compound	space group	case	method	enthalpy relative to the P42/mnm phase [meV atom⁻¹]
CSe2	Cmce	at 2 GPa	DFT (LDA)	-43.72